* In3RhMgY (Pmma): DFT (r2SCAN) absorption of a small sphere in water (400 to 700 nm) 14 μm²/μm³, absorption of a small sphere in water (700 to 1350 nm) 3.9 μm²/μm³
* RhV3 (Immm): DFT (r2SCAN) absorption of a small sphere in water (400 to 700 nm) 9.9 μm²/μm³, absorption of a small sphere in water (700 to 1350 nm) 3.0 μm²/μm³
* Cu4Y3Ge2 (P-62m): DFT (r2SCAN) absorption of a small sphere in water (400 to 700 nm) 15 μm²/μm³, absorption of a small sphere in water (700 to 1350 nm) 7.1 μm²/μm³
* Sn2AuCa3 (P4/mmm): DFT (r2SCAN) absorption of a small sphere in water (400 to 700 nm) 31 μm²/μm³, absorption of a small sphere in water (700 to 1350 nm) 3.3 μm²/μm³